At the r2SCAN on r2SCAN+rVV10 geometries level, a B atom (bonded to 3 F, and to N of the surface) of intact adsorbed BF3 on NH-terminated TiN(111) (1 ML of NH on the sites of the next N layer) (coverage 1.08 per nm²) (remark: an idealized termination) shows a Bader charge of B (ground state) of 2.42 e, a Bader charge of B (with the core hole, counting its charge) of 2.02 e and an adsorbate's gain of Bader electrons with the core hole (which overstates the charge transfer) of 0.78.
At the DFT-HSE06 level, an Al self-interstitial (Alᵢ) in α-alumina (R3̄c) (net spin 0 μB at charge -1 and 1 μB at charge -2, in a metastable form at charge -1) (remark: a lower electronic state was found; from an extrapolated curve; such values missed their lab check) shows a relaxation energy (charge -2, from the geometry of charge -1) of 2.52 eV and a Huang Rhys factor (charge -2, from the geometry of charge -1) of 45.
At the r2SCAN+rVV10//rev-vdW-DF2 level, the reaction 9 Cu(hfac)(vtms)(g) + 67 [Al(CH3)2Cl]2(g) + 117/2 H2(g) → Cu9Al4(s) + 63 AlH(CH3)2(g) + 67 Al(CH3)Cl2(g) + 9 vtms(g) + 18 C2H2(g) + 18 CO(g) + 66 CH3(g) + 54 HF(g) (hfac: hexafluoroacetylacetonate, vtms: vinyltrimethylsilane, SiC5H12) (remark: this method missed its lab check, putting depositions too far uphill) shows an electronic reaction energy of 286.27 eV, a reaction free energy with each gas at 1 bar (200 °C) of 139.71 eV, a reaction free energy with each gas at 1 bar (300 °C) of 111.93 eV and a reaction free energy with each gas at 1 bar (400 °C) of 84.43 eV.
At the DFT-r2SCAN level, HfO2 (Pca21) (polar orthorhombic structure, axes b < c < a, in tension along [010], other stresses relaxed) shows a shortest Hf-O distance (among the unstrained crystal's neighbours, at the highest stress) of 2.11 Å, a longest Hf-O distance (among the unstrained crystal's neighbours, at the highest stress) of 2.33 Å, a shortest O-O distance (among the unstrained crystal's neighbours, at the highest stress) of 2.45 Å and a longest O-O distance (among the unstrained crystal's neighbours, at the highest stress) of 2.67 Å.
At the r2SCAN+rVV10 level, the band of the skeletal bend at C bonded to three C and Ru (mixed with the skeletal bend at CH bonded to two C and Ru; the 3rd highest in wavenumber of 4 such; 2 modes per cell) at the reacting site after the step Ru(EtCp)2 → C14H17Ru* + H* (Ru(EtCp)2 dissociates at a C-H bond of an ethyl's CH3) on Ir(111), with a quarter layer of O in fcc hollows (2×2) (1.0 nm² cell) (remark: not checked against measurements; the product may have lower forms) shows an infrared intensity (per cell, field normal to the surface) of 1.7 km/mol.
According to LAK on r2SCAN geometries, a Ga atom (bonded to 4 O; 3.13 Å from the defect) at interstitial H (charge -1; as a hydroxyl; nearest metals Ga at 2.5 Å, In at 2.7 Å, Ga at 2.9 Å, In at 2.9 Å and Ga at 3.1 Å) in a-In–Ga–Zn–O with cation ratio In:Ga:Zn = 2:3:1 (remark: such values missed their lab check; a learned potential made the glass; metals trap two of the electrons, and in HSE06 such forms are almost never as stable as charge +1) has a quadrupole coupling C_Q of ⁷¹Ga of 20.1 MHz.
According to ωB97M-V//r2SCAN+rVV10, pyridine adsorbed on GaN(10-10), with one NH2 on each top Ga and one H on each top N (coverage 1.01 per nm², intact) (remark: not checked against measurements) has an adsorption energy (negative if bound) of -0.53 eV.
According to DD-PBE0 on HSE06 geometries, a Mg–vacancy defect pair (MgC–VC) in carbon (Fd3̄m) (charge -2, spin 1, about D3d symmetry) (remark: such values missed their lab check; not corrected for spin contamination) has a zero-field splitting D (spin-spin part only) of 915 MHz and a size of the zero-field splitting E (spin-spin part only) of 0.00 MHz.
According to rev-vdW-DF2, Cp-covered Al-terminated NiAl(100) (1.49 nm² cell) has a work function (4.7 per nm²) of 3.83 eV and a mean Bader charge per adsorbate (4.7 per nm²) of -1.12 e.
According to r2SCAN ΔSCF on r2SCAN+rVV10 geometries, a surface In atom (bonded to 3 P, and to O of the adsorbate; 0.2 Å below the adsorbate-free surface's top heavy atom) beside the adsorbed product of the step MeOH → OMe* + H* (MeOH dissociates at a bond to H) on pristine InP(110) (coverage 0.68 per nm²) (remark: its lab check passed, but had no case like this; its calibration, in a metal, may not carry over; the product may have lower forms) has a core-level In 3d5/2 binding energy (from the vacuum level of the adsorbate-free surface, calibrated to one measured line) of 448.88 eV.
At the LAK on r2SCAN geometries level, a Zn atom (bonded to 4 O; 3.70 Å from the defect) at an O vacancy holding two H (charge +2; as one H on metal and a hydroxyl; the missing O was bonded to 2 Ga and 1 Zn; nearest metals Ga at 1.5 Å, Zn at 2.4 Å, Ga at 2.5 Å, Zn at 3.1 Å and Zn at 3.3 Å) in amorphous Ga-Zn-O with Ga:Zn = 1:1 (remark: such values missed their lab check; a learned potential made the glass; the sign means little, as η is near 1) shows a quadrupole coupling C_Q of ⁶⁷Zn of 19.8 MHz.
At the rev-vdW-DF2 level, AlH₂F* → AlHF* + H* over the clean Al-terminated D023-ZrAl₃(110) surface (remark: this method missed its lab check) shows an activation barrier from the adsorbed reactant of 0.27 eV and an energy of the transition state relative to the gas-phase reactant of -1.78 eV.